{"formula": "the second intermediate in the aqueous cleavage of the Si-N bond of Si(OH)3-NHSiH3 (a cluster model of silicon nitride) by water (helped by NH4⁺)", "case": "3 further explicit waters, etchant at 1 mol/L, associative path; at this point: adduct", "xc": "ωB97M-V/SMD//B3LYP-D4", "Si-N Wiberg bond order (bond to the leaving group)": 0.38, "intrinsic atomic orbital charge on the central Si [e]": 1.85, "intrinsic atomic orbital charge on the leaving N [e]": -0.93}
{"formula": "third intermediate in the aqueous cleavage of the Si-N bond of Si(CH3)(NH2)2-NHSiH3 (a cluster model of SiCN) by HF2⁻", "case": "3 further explicit waters, etchant at 1 mol/L, associative path; at this point: adduct", "xc": "ωB97M-V/SMD//B3LYP-D4", "Si-N Wiberg bond order (bond to the leaving group)": 0.31, "intrinsic atomic orbital charge on the central Si [e]": 1.72, "intrinsic atomic orbital charge on the leaving N [e]": -0.96, "Si-F Wiberg bond order (new bond)": 0.49}
{"formula": "second transition state in the aqueous cleavage of the Si-N bond of Si(NH2)2(OH)-NHSiH3 (a cluster model of silicon nitride) by NH2OH (by its O)", "case": "3 further explicit waters, etchant at 1 mol/L, associative path; at this point: H transfer", "xc": "ωB97M-V/SMD//B3LYP-D4", "Si-N Wiberg bond order (bond to the leaving group)": 0.74, "intrinsic atomic orbital charge on the central Si [e]": 1.73, "intrinsic atomic orbital charge on the leaving N [e]": -1.18}
{"formula": "sixth intermediate in the aqueous cleavage of the Si-N bond of Si(NH2)2F-NHSiH3 (a cluster model of silicon nitride) by water (helped by H2PO4⁻)", "case": "3 further explicit waters, etchant at 1 mol/L, associative path; at this point: adduct", "xc": "ωB97M-V/SMD//B3LYP-D4", "Si-N Wiberg bond order (bond to the leaving group)": 0.65, "intrinsic atomic orbital charge on the central Si [e]": 1.80, "intrinsic atomic orbital charge on the leaving N [e]": -1.19}
{"formula": "intermediate in the aqueous cleavage of the Si-N bond of Si(CH3)3-NHSiH3 (a cluster model of SiCN) by acid hydrolysis with H3O⁺", "case": "3 further explicit waters, etchant at 1 mol/L, associative path; at this point: adduct", "xc": "ωB97M-V/SMD//B3LYP-D4", "Si-N Wiberg bond order (bond to the leaving group)": 0.36, "intrinsic atomic orbital charge on the central Si [e]": 1.47, "intrinsic atomic orbital charge on the leaving N [e]": -0.94, "Si-O Wiberg bond order (new bond)": 0.35}
{"formula": "third transition state in the aqueous cleavage of the Si-N bond of Si(NH2)2(OH)-NHSiH3 (a cluster model of silicon nitride) by OH⁻ with N(CH3)4⁺", "case": "3 further explicit waters, etchant at 1 mol/L, its parts already together, associative path; at this point: Si-N breaks", "xc": "ωB97M-V/SMD//B3LYP-D4", "Si-N Wiberg bond order (bond to the leaving group)": 0.19, "intrinsic atomic orbital charge on the central Si [e]": 1.79, "intrinsic atomic orbital charge on the leaving N [e]": -0.99}
{"formula": "third intermediate in the aqueous cleavage of the Si-N bond of Si(NHSiH3)(NH2)2-NHSiH3 (a cluster model of silicon nitride) by HF with H3O⁺", "case": "3 further explicit waters, etchant at 1 mol/L, its parts already together, associative path; at this point: adduct", "xc": "ωB97M-V/SMD//B3LYP-D4", "Si-N Wiberg bond order (bond to the leaving group)": 0.64, "intrinsic atomic orbital charge on the central Si [e]": 1.75, "intrinsic atomic orbital charge on the leaving N [e]": -1.18}
{"formula": "first transition state in the aqueous cleavage of the Si-N bond of SiF3-N(SiH3)2 (a cluster model of silicon nitride) by two HF", "case": "3 further explicit waters, etchant at 1 mol/L, its parts already together, associative path; at this point: Si-F forms and 2 H transfers", "xc": "ωB97M-V/SMD//B3LYP-D4", "Si-N Wiberg bond order (bond to the leaving group)": 0.82, "intrinsic atomic orbital charge on the central Si [e]": 2.03, "intrinsic atomic orbital charge on the leaving N [e]": -1.35, "Si-F Wiberg bond order (forming bond)": 0.12}
{"formula": "first intermediate in the aqueous cleavage of the Si-N bond of Si(OH)3-NHCH3 (a cluster model of SiCN) by water", "case": "3 further explicit waters, in pure water, associative path; at this point: adduct", "xc": "ωB97M-V/SMD//B3LYP-D4", "Si-N Wiberg bond order (bond to the leaving group)": 0.44, "intrinsic atomic orbital charge on the central Si [e]": 1.85, "intrinsic atomic orbital charge on the leaving N [e]": -0.62}
{"formula": "second reaction intermediate for cleavage of the Si–N bond in SiF3-NHSiH3 (silicon nitride cluster model) by H2F3⁻ in aqueous solution", "case": "3 further explicit waters, etchant at 1 mol/L, associative path; at this point: adduct", "xc": "ωB97M-V/SMD//B3LYP-D4", "Si-N Wiberg bond order (bond to the leaving group)": 0.49, "intrinsic atomic orbital charge on the central Si [e]": 2.06, "intrinsic atomic orbital charge on the leaving N [e]": -0.97}
{"formula": "2nd Si-N scission intermediate (Si nitride model cluster: SiF3-N(SiH3)2, etchant: HCl, solvent: water)", "case": "3 further explicit waters, etchant at 1 mol/L, its parts already together, associative path; at this point: adduct", "xc": "ωB97M-V/SMD//B3LYP-D4", "Si-N Wiberg bond order (bond to the leaving group)": 0.74, "intrinsic atomic orbital charge on the central Si [e]": 1.96, "intrinsic atomic orbital charge on the leaving N [e]": -1.34, "Si-O Wiberg bond order (new bond)": 0.64}
{"formula": "second intermediate in the aqueous cleavage of the Si-N bond of Si(NH2)(OH)2-NHSiH3 (a cluster model of silicon nitride) by acid hydrolysis with H3O⁺", "case": "3 further explicit waters, etchant at 1 mol/L, associative path; at this point: adduct", "xc": "ωB97M-V/SMD//B3LYP-D4", "Si-N Wiberg bond order (bond to the leaving group)": 0.71, "intrinsic atomic orbital charge on the central Si [e]": 1.81, "intrinsic atomic orbital charge on the leaving N [e]": -1.18}
{"formula": "the third transition state in the aqueous cleavage of the Si-N bond of SiCl(OH)2-NHSiH3 (a cluster model of nitride with leftover Cl) by acid hydrolysis with H3O⁺", "case": "3 further explicit waters, etchant at 1 mol/L, associative path; at this point: Si-N breaks", "xc": "ωB97M-V/SMD//B3LYP-D4", "Si-N Wiberg bond order (bond to the leaving group)": 0.13, "intrinsic atomic orbital charge on the central Si [e]": 1.77, "intrinsic atomic orbital charge on the leaving N [e]": -0.99}
{"formula": "2nd Si-N scission intermediate (Si nitride model cluster: Si(NH2)3-N(SiH3)2, etchant: H3PO4, solvent: water)", "case": "3 further explicit waters, etchant at 1 mol/L, associative path; at this point: adduct", "xc": "ωB97M-V/SMD//B3LYP-D4", "Si-N Wiberg bond order (bond to the leaving group)": 0.70, "intrinsic atomic orbital charge on the central Si [e]": 1.73, "intrinsic atomic orbital charge on the leaving N [e]": -1.33, "Si-O Wiberg bond order (new bond)": 0.67}
{"formula": "first intermediate in the aqueous cleavage of the Si-N bond of SiF3-N(SiH3)2 (a cluster model of silicon nitride) by NH2OH (by its O)", "case": "3 further explicit waters, etchant at 1 mol/L, associative path; at this point: adduct", "xc": "ωB97M-V/SMD//B3LYP-D4", "Si-N Wiberg bond order (bond to the leaving group)": 0.73, "intrinsic atomic orbital charge on the central Si [e]": 1.95, "intrinsic atomic orbital charge on the leaving N [e]": -1.33, "Si-O Wiberg bond order (new bond)": 0.66}
{"formula": "first intermediate in the aqueous cleavage of the Si-N bond of SiF3-NH2 (a cluster model of silicon nitride) by F⁻", "case": "3 further explicit waters, etchant at 1 mol/L, associative path; at this point: adduct", "xc": "ωB97M-V/SMD//B3LYP-D4", "Si-N Wiberg bond order (bond to the leaving group)": 0.77, "intrinsic atomic orbital charge on the central Si [e]": 2.00, "intrinsic atomic orbital charge on the leaving N [e]": -1.03}
{"formula": "the second transition state in the aqueous cleavage of the Si-N bond of Si(OH)3-NHSiF3 (a cluster model of silicon nitride) by acid hydrolysis with H3O⁺", "case": "3 further explicit waters, etchant at 1 mol/L, associative path; at this point: Si-N breaks and H transfer", "xc": "ωB97M-V/SMD//B3LYP-D4", "Si-N Wiberg bond order (bond to the leaving group)": 0.25, "intrinsic atomic orbital charge on the central Si [e]": 1.90, "intrinsic atomic orbital charge on the leaving N [e]": -1.00}
{"formula": "second intermediate in the aqueous cleavage of the Si-N bond of Si(NH2)3-NHSiH3 (a cluster model of silicon nitride) by water (helped by acetic acid)", "case": "3 further explicit waters, etchant at 1 mol/L, associative path; at this point: adduct", "xc": "ωB97M-V/SMD//B3LYP-D4", "Si-N Wiberg bond order (bond to the leaving group)": 0.70, "intrinsic atomic orbital charge on the central Si [e]": 1.71, "intrinsic atomic orbital charge on the leaving N [e]": -1.16, "Si-O Wiberg bond order (new bond)": 0.55}
{"formula": "third transition state in the aqueous cleavage of the Si-N bond of Si(NH2)2F-NHSiH3 (a cluster model of silicon nitride) by water", "case": "no further explicit waters, etchant at 1 mol/L, associative path; at this point: Si-N breaks", "xc": "ωB97M-V/SMD//B3LYP-D4", "Si-N Wiberg bond order (bond to the leaving group)": 0.19, "intrinsic atomic orbital charge on the central Si [e]": 1.80, "intrinsic atomic orbital charge on the leaving N [e]": -0.97}
{"formula": "sixth intermediate in the aqueous cleavage of the Si-N bond of Si(NHSiH3)2F-NHSiH3 (a cluster model of silicon nitride) by water (helped by H2SO4)", "case": "3 further explicit waters, etchant at 1 mol/L, its parts already together, associative path; at this point: adduct", "xc": "ωB97M-V/SMD//B3LYP-D4", "Si-N Wiberg bond order (bond to the leaving group)": 0.83, "intrinsic atomic orbital charge on the central Si [e]": 1.81, "intrinsic atomic orbital charge on the leaving N [e]": -1.17, "Si-O Wiberg bond order (new bond)": 0.69}
{"formula": "first transition state in the aqueous cleavage of the Si-N bond of Si(OH)3-N(SiH3)2 (a cluster model of silicon nitride) by HF with H3PO4", "case": "3 further explicit waters, etchant at 1 mol/L, its parts already together, associative path; at this point: Si-F forms", "xc": "ωB97M-V/SMD//B3LYP-D4", "Si-N Wiberg bond order (bond to the leaving group)": 0.67, "intrinsic atomic orbital charge on the central Si [e]": 1.86, "intrinsic atomic orbital charge on the leaving N [e]": -1.34, "Si-F Wiberg bond order (forming bond)": 0.26}
{"formula": "the second transition state in the aqueous cleavage of the Si-N bond of SiF3-NHSi(OH)3 (a cluster model of silicon nitride) by HF with H3O⁺", "case": "3 further explicit waters, etchant at 1 mol/L, its parts already together, associative path; at this point: H transfer", "xc": "ωB97M-V/SMD//B3LYP-D4", "Si-N Wiberg bond order (bond to the leaving group)": 0.62, "intrinsic atomic orbital charge on the central Si [e]": 2.04, "intrinsic atomic orbital charge on the leaving N [e]": -1.11}
{"formula": "first intermediate in the aqueous cleavage of the Si-N bond of Si(OSiH3)2(OH)-NHSiH3 (a cluster model of silicon oxynitride) by HF", "case": "3 further explicit waters, etchant at 1 mol/L, associative path; at this point: adduct", "xc": "ωB97M-V/SMD//B3LYP-D4", "Si-N Wiberg bond order (bond to the leaving group)": 0.71, "intrinsic atomic orbital charge on the central Si [e]": 1.86, "intrinsic atomic orbital charge on the leaving N [e]": -1.17, "Si-F Wiberg bond order (new bond)": 0.48}
{"formula": "second reaction intermediate for cleavage of the Si–N bond in Si(OH)3-NHSiH3 (silicon nitride cluster model) by HF2⁻ in aqueous solution", "case": "3 further explicit waters, etchant at 1 mol/L, associative path; at this point: adduct", "xc": "ωB97M-V/SMD//B3LYP-D4", "Si-N Wiberg bond order (bond to the leaving group)": 0.41, "intrinsic atomic orbital charge on the central Si [e]": 1.90, "intrinsic atomic orbital charge on the leaving N [e]": -0.95, "Si-F Wiberg bond order (new bond)": 0.51}
{"formula": "the first transition state in the aqueous cleavage of the Si-N bond of Si(NH2)3-NHBH2 (a cluster model of SiBN) by water", "case": "3 further explicit waters, in pure water, associative path; at this point: Si-O forms", "xc": "ωB97M-V/SMD//B3LYP-D4", "Si-N Wiberg bond order (bond to the leaving group)": 0.71, "intrinsic atomic orbital charge on the central Si [e]": 1.76, "intrinsic atomic orbital charge on the leaving N [e]": -0.95, "Si-O Wiberg bond order (forming bond)": 0.09}
{"formula": "the second intermediate in the aqueous cleavage of the Si-N bond of Si(OSi(OH)3)(OH)2-NHSiH3 (a cluster model of nitride with silica on it) by F⁻", "case": "3 further explicit waters, etchant at 1 mol/L, associative path; at this point: adduct", "xc": "ωB97M-V/SMD//B3LYP-D4", "Si-N Wiberg bond order (bond to the leaving group)": 0.41, "intrinsic atomic orbital charge on the central Si [e]": 1.89, "intrinsic atomic orbital charge on the leaving N [e]": -0.95, "Si-F Wiberg bond order (new bond)": 0.49}
{"formula": "transition state 2 of the Si(NH2)3-N(CH3)SiH3 + OH⁻ reaction in aqueous solution (Si–N scission, cluster model of SiCN)", "case": "3 further explicit waters, etchant at 1 mol/L, associative path; at this point: H transfer", "xc": "ωB97M-V/SMD//B3LYP-D4", "Si-N Wiberg bond order (bond to the leaving group)": 0.68, "intrinsic atomic orbital charge on the central Si [e]": 1.68, "intrinsic atomic orbital charge on the leaving N [e]": -1.01}
{"formula": "intermediate in the aqueous cleavage of the Si-N bond of Si(NHSiH3)3-NH2 (a cluster model of silicon nitride) by water (helped by H2PO4⁻)", "case": "3 further explicit waters, etchant at 1 mol/L, associative path; at this point: adduct", "xc": "ωB97M-V/SMD//B3LYP-D4", "Si-N Wiberg bond order (bond to the leaving group)": 0.36, "intrinsic atomic orbital charge on the central Si [e]": 1.71, "intrinsic atomic orbital charge on the leaving N [e]": -0.77, "Si-O Wiberg bond order (new bond)": 0.66}
{"formula": "first intermediate in the aqueous cleavage of the Si-N bond of Si(SiH3)(NH2)2-NHSiH3 (a cluster model of silicon-rich nitride) by HF2⁻", "case": "3 further explicit waters, etchant at 1 mol/L, associative path; at this point: adduct", "xc": "ωB97M-V/SMD//B3LYP-D4", "Si-N Wiberg bond order (bond to the leaving group)": 0.77, "intrinsic atomic orbital charge on the central Si [e]": 1.43, "intrinsic atomic orbital charge on the leaving N [e]": -1.18, "Si-F Wiberg bond order (new bond)": 0.44}
{"formula": "the fifth transition state in the aqueous cleavage of the Si-N bond of Si(NH2)2F-NHSiH3 (a cluster model of silicon nitride) by HF with H3O⁺", "case": "3 further explicit waters, etchant at 1 mol/L, its parts already together, associative path; at this point: Si-N breaks", "xc": "ωB97M-V/SMD//B3LYP-D4", "Si-N Wiberg bond order (bond to the leaving group)": 0.04, "intrinsic atomic orbital charge on the central Si [e]": 1.95, "intrinsic atomic orbital charge on the leaving N [e]": -1.03}
{"formula": "first transition state in the aqueous cleavage of the Si-N bond of Si(OH)3-NHSiH3 (a cluster model of silicon nitride) by F⁻", "case": "no further explicit waters, etchant at 1 mol/L, associative path; at this point: Si-F forms", "xc": "ωB97M-V/SMD//B3LYP-D4", "Si-N Wiberg bond order (bond to the leaving group)": 0.75, "intrinsic atomic orbital charge on the central Si [e]": 1.88, "intrinsic atomic orbital charge on the leaving N [e]": -1.21, "Si-F Wiberg bond order (forming bond)": 0.15}
{"formula": "fourth intermediate in the aqueous cleavage of the Si-N bond of Si(NH2)2F-NHSiH3 (a cluster model of silicon nitride) by H2F3⁻", "case": "3 further explicit waters, etchant at 1 mol/L, associative path; at this point: adduct", "xc": "ωB97M-V/SMD//B3LYP-D4", "Si-N Wiberg bond order (bond to the leaving group)": 0.66, "intrinsic atomic orbital charge on the central Si [e]": 1.83, "intrinsic atomic orbital charge on the leaving N [e]": -1.19, "Si-O Wiberg bond order (new bond)": 0.62}